{"compound": "first intermediate in the aqueous cleavage of the Zr-O bond of Zr(OSiH3)2(OH)-OSiH3 (a cluster model of a silicate of Zr) by F⁻", "system": "3 further explicit waters, etchant at 1 mol/L, a path on which the metal first binds the new group; at this point: with the bond whole and a new group other than water on the metal", "method": "ωB97M-V/SMD//B3LYP-D4", "Zr-O WBO (bond to leaving group)": 0.75, "IAO-derived charge of the zirconium center [e]": 1.71, "q_IAO(leaving O) [e]": -0.95, "Zr-F Wiberg bond order (new bond)": 0.59}